{"compound": "VFe2C", "space_group": "Pna21", "method": "DFT (PBEsol)", "volume [Å³/atom]": 9}
{"compound": "PbSrHf2O6", "space_group": "P4/mmm, #123", "system": "pressurized to 6 GPa", "method": "DFT (LDA)", "calculated smallest direct gap [eV]": 3.315}
{"compound": "hexagonal GaTe", "system": "pressurized to 2 GPa", "method": "DFT (LDA)", "density of states within about 0.2 eV of the Fermi level [states/eV per atom]": 0.024}
{"compound": "Pd3Cu3Ga2", "space_group": "Pmmm, #47", "method": "BEEF-vdW", "formation energy [eV/atom]": -0.4}